SOGGA gives Ir6CoNi in C2/m (spins parallel) an electronic density of states near the Fermi level (within about 0.4 eV) of 1.169 states/eV per atom, a spin polarisation of the electronic states near the Fermi level of -0.96 % and a maximum spin magnetic moment on a single atom of 0.871 Bohr magnetons.
DFT-LDA gives Cu2La2O5 in No. 55 (-1.2% biaxial strain in the (001) plane) an electronic density of states near the Fermi level (within about 0.4 eV) of 0.241 states/eV per atom.
rVV10 gives CuRhF6 in No. 8 (remark: doubtful) an electronic density of states near the Fermi level (within about 0.4 eV) of 0.580 states/eV per atom, a spin polarisation of the electronic states near the Fermi level of -40.63 %, a maximum spin magnetic moment on a single atom of 0.885 Bohr magnetons and an energy difference ΔE with respect to the C2/m arrangement having 100% dissimilar-atom pairs of 21.90 meV per atom.
r²SCAN gives HfZrV2C2N2 in C2/m an electronic density of states near the Fermi level (within about 0.4 eV) of 0.506 states/eV per atom, a spin polarisation of the electronic states near the Fermi level of 55.39 % and a maximum spin magnetic moment on a single atom of 1.760 Bohr magnetons.
r²SCAN+rVV10 gives Mg4Au8Al3Si in Pm-3m an electronic density of states near the Fermi level (within about 0.4 eV) of 0.272 states/eV per atom.
vdW-DF2 gives μ-Co7Nb6 (+2% uniaxial strain along [0001]) an electronic density of states near the Fermi level (within about 0.4 eV) of 1.307 states/eV per atom and a maximum spin magnetic moment on a single atom of 0.000 Bohr magnetons.
r²SCAN gives Ga2Mn2Si in No. 164 (spins ferromagnetic) an electronic density of states near the Fermi level (within about 0.4 eV) of 0.481 states/eV per atom, a spin polarisation of the electronic states near the Fermi level of -19.35 % and a maximum spin magnetic moment on a single atom of 2.393 Bohr magnetons.
MS-B86bl gives Au2VNb3 in No. 1 an electronic density of states near the Fermi level (within about 0.4 eV) of 0.710 states/eV per atom.
TM gives Sn6Ni3CoY in No. 8 (-1% biaxial strain in the (001) plane) an electronic density of states near the Fermi level (within about 0.4 eV) of 0.561 states/eV per atom.
r²SCAN+rVV10 predicts that Mo3SnSe2Te6 in No. 156 has an electronic density of states near the Fermi level (within about 0.4 eV) of 0.237 states/eV per atom.
WC+SOC gives In3Rh2Ru in No. 139 (+2.25% biaxial strain in the (001) plane) an electronic density of states near the Fermi level (within about 0.4 eV) of 0.396 states/eV per atom.
AM05 predicts that Ti4BC in No. 74 has an electronic density of states near the Fermi level (within about 0.4 eV) of 0.706 states/eV per atom.